Simulation summary

According to PET-OMat-S (machine-learned potential), tetragonal Pb₃SSeTe [I4mm, no. 107] (remark: without LO-TO splitting) has an ω_max(Γ) of 179 cm^-1. At the GGA-PBE level, tetragonal Ba₂RuTaO₆ [P4/mmm, no. 123] ((001) biaxial strain, ε = +2%) shows a calculated bandgap of 0.00 eV. According to GGA-PBE, tetragonal Ba₂Zr₂Ni₃O₈ [I4/mmm, no. 139] (remark: doubtful: it includes the strain energy of another functional's geometry) has a heat of formation of -1.82 eV/atom. According to GFN1-xTB (tight binding), 3R-MoSSe [R3m, no. 160] (remark: doubtful: it relaxed to a cell whose proportions differ from the given one's by over 8%) has a c33 of 80.37 GPa, a c44 of 11.66 GPa and a Poisson's ratio νH in the Hill approximation of 0.262. At the GFN1-xTB (tight binding) level, orthorhombic NbMo₃S₈ [Pmm2, no. 25] (remark: doubtful: it relaxed to a cell whose proportions differ from the given one's by over 8%) shows a DOS within ~0.4 eV of EF of 0.314 states/eV per atom. At the GGA-PBE level, a 2D sheet of PbSnNF (remark: doubtful) shows an electron affinity (EA) of 4.85 eV. At the GGA-PBEsol level, MnVC2 [P-6m2] (remark: doubtful) shows a mean magnitude of the group velocity on the Fermi surface of 2.388 10⁵ m/s. According to GGA-PBEsol, VMoN2 [P4/mmm] has a theoretical density of 7.846 g cm⁻³, an average distance from each atom to its closest neighbor of 2.092 Å, a lattice parameter a of 2.975 Å, a cell parameter along the c axis of 4.183 Å and an average of the 6 shortest interatomic distances from the V site of 2.099 Å. At the GGA-PBE level, monoclinic Ge₂Sc₂Te₅ [Cm, no. 8] shows a theoretical density of 5.460 g cm⁻³, an average distance from each atom to its closest neighbor of 2.845 Å, a lattice parameter a of 13.31 Å, a lattice constant b of 5.943 Å, a cell parameter along the c axis of 9.422 Å and a β angle of the conventional unit cell of 134.6 deg. At the r²SCAN level, Lu2YSc3O9 [P3m1] shows a calculated direct band gap of 4.344 eV. According to PW91, monoclinic InGa₂Al₃N₆ [Cm, no. 8] (remark: doubtful) has a mh* (harmonic average over directions) of 0.698 m₀. At the GFN1-xTB (tight binding) level, hcp Ir (pressurized to 15 GPa) shows a minimum optical phonon frequency ω_min at the Γ point (imaginary modes negative) of 78.41 cm^-1.